Calculated properties

crystal; case; functional; remark; Gibbs free energy increase at 25 °C between the two points that define the ωB97M-V barrier [kJ/mol]
Si-O bond rupture in Si(OH)F2-OH by HF accompanied by HCl in aqueous solution; 3 additional explicit water molecules, 1 M preassociated etchant, associative pathway; B3LYP-D4/C-PCM; this method missed its lab check; 38.2